Task: estimate the DFT-r2SCAN result for AlPd14Si (No. 123).
Answer: atomic volume 14.6 Å^3/atom

Q: What does r2SCAN+rVV10 give for O8SnTi3(11-1) (No. 3)?
A: The E_surf is 1.41 J/m².

Task: estimate the DFT-HSE06 result for Al2O5Sr2 (No. 46).
Answer: formation enthalpy -3.03 eV per atom

Task: estimate the r2SCAN+rVV10 result for In5Rh3Y2 (No. 36).
Answer: formation enthalpy -0.66 eV per atom

Q: What does DFT-PBEsol give for half-Heusler FeTeTi?
A: The atomic volume is 16.3 Å^3/atom.

Task: estimate the DFT-r2SCAN result for MnOSbSm (No. 129) (remark: without scattering by spins).
Answer: κph,a (300 K, r2SCAN BTE) 7.33 W/(m K), r2SCAN lattice thermal conductivity κL in the b direction at 300 K from the phonon Boltzmann equation 7.33 W/(m K), phonon thermal conductivity along the c axis at 300 K from r2SCAN Boltzmann transport calculations 2.90 W/(m K), Tr(κL)/3 of the isotopically pure material at 300 K (BTE, r2SCAN functional) 5.93 W/(m K) and phonon thermal conductivity κph in the direction where it is highest, from the Boltzmann equation with r2SCAN at 300 K 7.33 W/(m K)

Q: What does DFT-HSE06 give for ordered Sc2Te2.5S0.5 (No. 12) (temperature: 300) (remark: without scattering by electrons; metallic, and in good metals electrons carry most of the heat; the lattice part leaves out scattering by electrons, so may be too high)?
A: The lattice thermal conductivity along the most conductive direction at 300 K from the Boltzmann transport equation with HSE06 is 2.05 W/(m K), the directionally averaged lattice thermal conductivity κL of the isotopically pure crystal at 300 K from the HSE06 phonon BTE is 1.48 W/(m K), the κ_lat (a axis, 300 K, HSE06 BTE) is 1.34 W/(m K), the κph,b (300 K, HSE06 BTE) is 2.05 W/(m K) and the BTE-predicted c-direction phonon thermal conductivity κph at 300 K in HSE06 is 1.02 W/(m K).

Q: What does r2SCAN, at 300 K with vibrations give for Fe16Si7Zr6 (No. 139)?
A: The r2SCAN volume at 300 K including vibrational effects is 13.78 Å^3/atom.

Q: What does r2SCAN with the gap of HSE06, with independent particles give for O23Pb8Ti8 (No. 6)?
A: The largest principal refractive index in the long-wavelength limit is 2.68 and the oscillator energy in the single-oscillator model of refractive index dispersion is 3.4 eV.

Task: estimate the DFT-r2SCAN result for thorium nitride fluoride (No. 166).
Answer: total magnetic moment per atom 0.00 μB per atom

Task: estimate the DFT-r2SCAN result for ordered Mg0.75Zn0.25O (No. 8).
Answer: maximum electromechanical coupling coefficient k_t² 22.6 %, highest longitudinal piezoelectric charge constant 23.3 pC/N, piezoelectric coefficient e33 along the direction of its maximum 1.70 C/m2, largest thin-film transverse piezoelectric coefficient e31,f 1.78 C/m2, largest g33 over all crystal orientations 200.7 mV m/N and max. harvester FoM e31,f²/ε 38.3 GPa

Task: estimate the DFT-HSE06 result for K2NaO3Tl (No. 14).
Answer: calculated bandgap energy 2.66 eV

Q: What does r2SCAN, from the Fermi surface give for Ba5Te3I3 (C2/m)?
A: The average Drude plasma frequency is 1.94 eV.

Q: What does DFT-HSE06 give for AgKTe3Zr (No. 63)?
A: The calculated bandgap energy is 0.27 eV.

Q: What does r2SCAN+U give for Ho3VO6 (R-3)?
A: The atomic volume is 13.3 Å^3/atom.

Q: What does r2SCANh give for Bi2Ga4O9 (Pbam)?
A: The total magnetic moment per atom is 0.00 μB per atom.